DFT results

Q: What does r2SCAN give for monoclinic Mg3Hg3Zn2S8 [C2/m, #12]?
A: The mean Hg-site bond distance (CN = 6) is 3.045 Å.

Task: estimate the PBE result for monoclinic Mn4HgO8 [C2/m, #12].
Answer: mean Hg-site bond distance (CN = 6) 3.672 Å

Task: estimate the PBEsol result for MgHgW2O8 [P2].
Answer: mean Hg-site bond distance (CN = 6) 2.303 Å

Q: What does PBE give for monoclinic Mg3HgO4 [P2/m, #10]?
A: The mean Hg-site bond distance (CN = 6) is 2.344 Å.

Task: estimate the PBE result for Pb6HgZnSe8 [P2/m].
Answer: mean Hg-site bond distance (CN = 6) 3.146 Å

Task: estimate the PBE+D3(BJ) result for MgHgS10 [C2/m].
Answer: mean Hg-site bond distance (CN = 6) 2.822 Å

Task: estimate the PBE+D3(BJ) result for monoclinic CdHgCl4 [C2/m, #12].
Answer: mean Hg-site bond distance (CN = 6) 2.700 Å